Calculated properties

compound	symmetry	system	method	remark	result
SnTe	Pnma	Sb on Te's site, in the growth that favours it most	r2SCAN+rVV10 with HSE06 band edges	-	formation energy with Fermi level in mid gap 0.39 eV
TiSc₂CaO₆	R3, #146	Tm_Ca, optimal growth conditions for forming the defect	r2SCAN with HSE06 band edges	further charges may be stable	formation energy with Fermi level at valence band top (charge +1) -3.93 eV; formation energy with Fermi level at valence band top (charge 0) 0.18 eV
lanthanum(III) selenite (La₂(SeO₃)₃)	Pnma, #62	Cl_O, growth environment most conducive to this defect, lattice site 4c (0.16, 0.25, 0.07)	r2SCAN with HSE06 band edges	-	formation energy with Fermi level in mid gap 0.82 eV
wurtzite aluminium nitride	-	Zn_Al-V_Al associate	HSE06	Zn_Al–v_Al(-4) may not be converged; Zn_Al–v_Al can rearrange into a lower defect	transition level above valence band (-3/-4) 3.51 eV; transition level below conduction band (-3/-4) 2.09 eV
Cd₂MgSe₂S	Cmc2₁, #36	Cr_Mg, optimal growth conditions for forming the defect	r2SCAN+rVV10 with HSE06 band edges	-	formation energy with Fermi level in mid gap 0.75 eV
(11-2)-oriented HfTeO₅ surface	C2/c, #15	terminated by 2 O over O, from the bulk band edges	r²SCAN	-	ionization potential 7.57 eV
ErN₃O₉	P2₁/c, #14	-	r2SCAN+rVV10	-	layer spacing in the crystal 10.82 Å; shortest contact between layers 2.88 Å
CaAlTaO5	C2/c	interstitial H	HSE06	-	transition level above valence band (+1/-1) 4.49 eV; transition level below conduction band (+1/-1) 1.06 eV
cubic dimagnesium germanide	-	N_Ge, optimal growth conditions for forming the defect	r2SCAN with HSE06 band edges	-	formation energy with Fermi level at valence band top (charge +1) 2.22 eV; formation energy with Fermi level at valence band top (charge 0) 2.62 eV
(100)-oriented AlTi₃C₄ surface	Pm-3m, #221	terminated by Ti₂C₂ over TiAlC₂	r²SCAN	-	work function 4.91 eV
PtSr₈Si₂O₁₄	C2, #5	V_Pt, optimal growth conditions for forming the defect	r2SCAN with HSE06 band edges	further charges may be stable	formation energy with Fermi level at valence band top (charge +2) 3.63 eV; formation energy with Fermi level at valence band top (charge 0) 3.60 eV; formation energy with Fermi level at valence band top (charge -1) 5.07 eV; formation energy with Fermi level at valence band top (charge -2) 6.53 eV; formation energy with Fermi level at valence band top (charge -3) 9.44 eV; formation energy with Fermi level at valence band top (charge -4) 10.47 eV
(20-1)-oriented SnHgCu₂TeS₃ surface	Cm, #8	terminated by Cu₂TeS over HgS₂ and, on the other side, terminated by Sn over HgS₂	r²SCAN	-	mean surface energy 0.38 J/m²; mean tensile surface stress averaged over directions 1.0 N/m
(10-1)-oriented C₆H₂Cl₃OTl surface	C2/c, #15	terminated by H over Cl	r2SCAN+rVV10	-	outer atoms move out from slab middle (H) 0.02 Å
Zr3P	P42/n	(100) surface, ending in Zr over P	r²SCAN	-	work function 3.34 eV
(112)-oriented scheelite-type lutetium vanadate surface	I4₁/a, #88	terminated by O over 2 O	r²SCAN	-	filled surface states above valence top 0.28 eV; tensile surface stress averaged over directions 1.0 N/m
L12 Zn₃Mn	-	-	r²SCAN	-	net moment 0.00 μB per atom